tetragonal Ru2Sc3Mg (110) in No. 123, 6.8 Å thick layer; hybrid DFT (HSE06); vacuum work function: 3.81 eV
triclinic InSe3 in No. 1; mTASK; electron effective mass: 0.38 m₀